DFT results

omega-titanium
functional: LDA
N(E) within ~0.4 eV of EF: 1.127 states/eV per atom

Cr2MoRu (R-3m), at the lattice parameters of Cr2MoFe
functional: r²SCAN
N(E) within ~0.4 eV of EF: 1.362 states/eV per atom
highest Γ-point phonon frequency of the simulation cell: 258.6 cm-1

LiRh2Ge (Immm)
functional: LDA
N(E) within ~0.4 eV of EF: 0.273 states/eV per atom

Sr3AlO (Pm-3m)
functional: LDA
N(E) within ~0.4 eV of EF: 0.713 states/eV per atom

Sb2AsP9 (P1)
functional: optB88-vdW
N(E) within ~0.4 eV of EF: 0.193 states/eV per atom
ΔH_mix relative to AsP3 (Pm) and SbP3 (Pm): 5.507 meV atom⁻¹

Ag2CuSbSe4 (I-42m)
functional: vdW-DF2
N(E) within ~0.4 eV of EF: 0.672 states/eV per atom

V2Mo2SSe7 (P3m1)
functional: r²SCAN
N(E) within ~0.4 eV of EF: 0.147 states/eV per atom
spin polarization around the Fermi energy: -27.93 %
maximum local spin moment: 1.116 μB

YNi2GeSb (Fmm2)
functional: HSE06
N(E) within ~0.4 eV of EF: 0.334 states/eV per atom

PdAl5 (I4/mcm)
functional: HSE06
N(E) within ~0.4 eV of EF: 0.215 states/eV per atom

hcp palladium
functional: r²SCAN
N(E) within ~0.4 eV of EF: 1.825 states/eV per atom
free-carrier plasma energy averaged over all directions: 6.765 eV
unscreened plasma frequency along c: 6.553 eV
orientation-averaged ρλ product: 4.291 10⁻¹⁶ Ω m²
basal-plane ρλ: 3.988 10⁻¹⁶ Ω m²
ρ0 × λ (∥ c): 5.062 10⁻¹⁶ Ω m²
measured: Pd (Fm-3m): plasma energy 6.5 eV (crystalline, Drude range up to 0.16 eV, damping 0.16 eV, optical), plasma energy 5.5 eV

MoSe3 (molybdenum triselenide) (Imma)
functional: MS-PBEl
N(E) within ~0.4 eV of EF: 0.666 states/eV per atom

Mo3WIr2Cu2 (C222)
functional: GGA-PBEsol
N(E) within ~0.4 eV of EF: 0.954 states/eV per atom
G_VRH: 80.59 GPa
E_Hill: 220.9 GPa
highest Γ-point phonon frequency of the simulation cell: 230.9 cm-1
ΔH_mix relative to W2IrCu (I4/mmm) and Mo2IrCu (I4/mmm): -2.725 meV atom⁻¹
Poisson's ratio (Hill): 0.370

Hf2Nb4CN5 (P3m1)
functional: r2SCAN+rVV10
N(E) within ~0.4 eV of EF: 0.361 states/eV per atom

In10PN (P2/m), on the lattice of Y10PN
functional: AM05
N(E) within ~0.4 eV of EF: 0.462 states/eV per atom

Ba2MgCdAu4Zn4 (C2/m)
functional: optB88-vdW
N(E) within ~0.4 eV of EF: 0.449 states/eV per atom

Y6P3TeS2 (C2/m), [100], [010] shear strain component = +1.12%
functional: GGA-PBEsol
N(E) within ~0.4 eV of EF: 0.330 states/eV per atom
strain-induced change in total energy: 0.528 meV atom⁻¹
shearing stress (τ): 0.667 GPa

VTa3Nb2C6 (P3m1), at the lattice parameters of HfTa3Nb2C6
functional: revTPSS
N(E) within ~0.4 eV of EF: 0.401 states/eV per atom

BaCu3O4 (Cmmm)
functional: LDA
N(E) within ~0.4 eV of EF: 0.380 states/eV per atom
maximum local spin moment: 0.000 μB

Zr2O (Pnnm)
functional: r²SCAN
N(E) within ~0.4 eV of EF: 0.450 states/eV per atom

Cu4SiGeTe6 (Cm)
functional: r²SCAN
N(E) within ~0.4 eV of EF: 0.196 states/eV per atom

WSn3S6Te2 (P3m1), at the lattice parameters of WMo3S6Te2
functional: r2SCAN+rVV10
remark: doubtful
N(E) within ~0.4 eV of EF: 0.271 states/eV per atom

Ag2Sn (Cmcm)
functional: GGA-PBEsol
N(E) within ~0.4 eV of EF: 0.305 states/eV per atom
highest Γ-point phonon frequency of the simulation cell: 141.9 cm-1

LaFeC (P4/nmm)
functional: HSEsol
N(E) within ~0.4 eV of EF: 0.591 states/eV per atom

HfPt4Se9Te (P3m1), +1.6% (0001) biaxial strain
functional: LDA
N(E) within ~0.4 eV of EF: 0.299 states/eV per atom